Calculated properties

- orthorhombic Zn₃RhGa₂ (space group Immm): MACE-MPA-0 (machine-learned potential) (remark: without LO-TO splitting) maximum zone-center phonon frequency (no LO-TO splitting) 260 cm⁻¹
- cubic Rh₂CuAl (space group Fm3̄m): HSEsol mean atomic volume 13 A^3/atom
- rhombohedral LiGeNO (space group R3m): rSCAN (remark: doubtful: it includes the strain energy of another functional's geometry) E_f -1.2 eV atom⁻¹
- trigonal TaNb₂VC₄ (space group P3m1): PET-OMat-S (machine-learned potential) E_f -0.1 eV atom⁻¹
- orthorhombic SnSi₃CGe₃ (space group Pmm2): PET-MAD-S 1.6 (machine-learned potential) (remark: without LO-TO splitting) maximum zone-center phonon frequency (no LO-TO splitting) 709 cm⁻¹
- rhombohedral NaGdSe₂ (space group R3̄m), biaxial ε_∥ = -0.8%, (0001) plane: PBEsol0 mean atomic volume 25 A^3/atom
- HfTiPd2W2 (space group Imm2), +1.5% uniaxial strain along [010]: rev-vdW-DF2 mean atomic volume 17 A^3/atom
- trigonal CaAu₂AgZn₂ (space group P3̄m1): r²SCAN+SOC density of states N(E) averaged over approximately E_F ± 0.2 eV 0.332 states/eV per atom